Computed values

Calculations on cubic potassium sulfide (space group Fm-3m) (on the r2SCAN+rVV10 structure) with AFQMC yield a cohesion energy of 2.84 eV atom⁻¹. Measurements on it find a cohesive energy of 2.89 eV per atom (heats of formation).